{"formula": "clean (110) facet of W", "case": "HfCl4 adsorbed on a full inhibitor layer of HCOOH (bound by HCOOH → CHO2* + ½ H2; 7.4 per nm²), less one molecule per cell,, A = 1.48 nm² per cell", "xc": "r²SCAN+rVV10", "shortest Hf–O distance between the molecule and an inhibitor (Hf in the molecule, O in the inhibitor) [Å]": 2.25, "shortest Cl–W distance between the molecule and the surface (Cl in the molecule, W in the surface) [Å]": 2.47, "Hf height of the precursor above the pristine layer's top heavy atom [Å]": 1.2, "net Bader charge on the adsorbed molecule [e]": -0.03}